Simulation summary

polar Pca2₁ phase of Hf0.5Zr0.5O2 with 6.25 cat.% Y and 6.25 cat.% Ta, (001) film at 0% biaxial strain, one quasi-random Hf14Zr14Y2Ta2O64 cell, single domain, axis 1 the long one and 3 along the polarization as counted from fluorite by LDA (remark: not checked against measurements) → elastic constant C11 406 GPa, elastic constant C22 401 GPa, elastic constant C33 381 GPa, elastic constant C23 136 GPa, elastic constant C13 131 GPa, elastic constant C12 167 GPa
wurtzite Zn0.67Mg0.33O with Ce on 2.08% of the cation sites and compensating vacancies on 2.08% of the cation sites, stress-free, one quasi-random Zn30Mg16CeO48 cell, single domain by r²SCAN (remark: not checked against measurements) → elastic constant C11 188 GPa, elastic constant C12 107 GPa, elastic constant C13 94 GPa, elastic constant C33 187 GPa, elastic constant C44 39 GPa